Crystal  Space group  Case  Functional  Remark  Electron band mass [m0]  measured
CsPbSiO3F  P-6m2  -  DFT-PBEsol  doubtful  0.85  -
Ga5P2As2Sb  C2  -  DFT-r2SCAN  -  0.07  -
Pb4MgSe2Te3  I4mm  -  DFT-r2SCAN  -  0.28  -
AgAlGeS4  I-4  +1% uniaxial strain along [001]  DFT-r2SCAN  doubtful  1.12  -
InAlB2P4  I-42m  -  DFT-PBEsol  -  0.48  -
Ba2ZnS3  Pnma  +1.6% biaxial strain in the (001) plane, other dimensions held  DFT-HSE06  -  0.56  -
RaAs2O6  P-31m  +2.4% uniaxial strain along [1-100], other dimensions held  SOGGA  -  0.40  -
Mn4Si7  P-4c2  -  LAK  -  1.81  -
PbGe2Cl6  C2/m  -3% uniaxial strain along [100], other dimensions held  rev-vdW-DF2  -  0.51  -
C14H14Cl2HgN2O  P-1  -  PBEsol+D3(BJ)  doubtful  4.37  -
KAgF2  Pmma  -  DFT-r2SCAN  -  0.48  -
Mg6GeO8  Fm-3m  +1.6% biaxial strain in the (001) plane, other dimensions held  DFT-PBEsol  -  0.34  -
C4HN5  P21/c  -  HSE06+D3(BJ)  -  2.29  -
BaAl2ZrO6  I-42m  -  DFT-PBEsol  -  2.14  -
C20H28I2O4  P21/c  -  rVV10  -  7.23  -
Zn2MoO4  C2/c  -  DFT-PBEsol  doubtful: the cell may not be fully relaxed  0.44  -
CaPbC2O6  R-3  -  TM  doubtful  1.52  -
C4H10N2O2  Pnma  -  PBEsol+D3  -  2.25  -
LiTiRhGe  F-43m  -  DFT (LDA)  -  0.75  -
PbS  P63mc  +2% biaxial strain in the (0001) plane, other dimensions held  GLLB-SC  -  0.28  unstrained PbS (halite, Fm-3m): electron mass 0.16 m_e
C5FeSe5  C2/c  -1% biaxial strain in the (100) plane  DFT (LDA)  -  3.30  -
Nb2Co2GaAs  I-42d  on the lattice of Nb2Co2GaSb  DFT-r2SCAN  doubtful  1.46  -
Sr2NiWO6  I4/m  +2% uniaxial strain along [001], other dimensions held  DFT-r2SCAN  doubtful  0.87  -
Lu2Si2O7  C2/m  -  DFT-r2SCAN  -  0.48  -
AgGaSe2  Ibam  -  DFT (LDA)  doubtful  0.15  -
BiGa2AlN4  I-4  -  r²SCAN-L  -  0.57  -
Sr5Bi2OTe  P4/mmm  at 4.5 GPa  GLLB-SC  -  0.24  -
InAl4BAs6  Cm  -  rMS-RPBEl  -  0.15  -
Ag3TlZrS4  P-43m  -0.5% biaxial strain in the (001) plane  LAK  doubtful  0.70  -
C5H5FBrN  P21/m  at 3 GPa  HSE06+D3  -  1.60  -
Li2GeBr4  I4/mmm  -  DFT-PBEsol  -  0.16  -
Sc2S3  Fddd  +0.8% uniaxial strain along [001]  DFT-HSE06  doubtful  0.46  -